{"formula": "VN", "sg": "I41md", "case": "(110) surface, 6.6 Å film", "xc": "DFT-LDA", "ionisation energy [eV]": 3.67}
{"formula": "Pb3Mn3P2TeO14", "sg": "P321", "case": "Te_Pb^× center, 46-site supercell", "xc": "M06-SX", "remark": "not the ground state", "calculated max. energy gap near E_F [eV]": 3.300, "calculated HOMO-LUMO gap [eV]": 3.300, "total magnetization of the cell [μB]": 30, "maximum atom-resolved spin moment [μB]": 4.602}
{"formula": "Cu3Sn", "sg": "P6_3/mmc", "xc": "r²SCAN", "unit cell dimension a [Å]": 5.522, "unit-cell parameter c [Å]": 4.255, "crystallographic density D_x [g/cm³]": 9.142, "average nearest-neighbor distance [Å]": 2.611, "minimum nearest-neighbour distance [Å]": 2.573, "experimental value": "Cu3Sn (orthorhombic Cu3Ti type, Pmmn): density 8.9 g/cm³"}
{"formula": "La2MnIr3P4", "sg": "P-4m2", "case": "Mn_P^× center (site 1 of 3), 30-site supercell", "xc": "r²SCAN", "mean outward relaxation of the nearest neighbours around the defect [Å]": 0.074, "largest displacement of a host atom [Å]": 0.145}
{"formula": "Zr5MnSb3", "sg": "P6_3/mcm", "case": "Ti_Zr center (8-fold site), 1 in every 20 substituted", "xc": "r2SCAN+rVV10", "remark": "doubtful", "total magnetization of the cell [μB]": 9.687}
{"formula": "ordered Cd0.4Hg0.4Zn0.2Se", "sg": "Cm", "xc": "MACE-MPA-0 (machine-learned potential)", "θ_D from elastic constants [K]": 165.4}
{"formula": "TiPt2Ga", "sg": "P63/mmc", "xc": "WC", "D(E) averaged from about 0.2 eV below to about 0.2 eV above E_F [states/eV per atom]": 0.539}
{"formula": "SbTeCl", "sg": "P3m1", "case": "nanosheet, 2-layer-thick film", "xc": "rVV10", "remark": "doubtful", "ionisation energy [eV]": 6.97}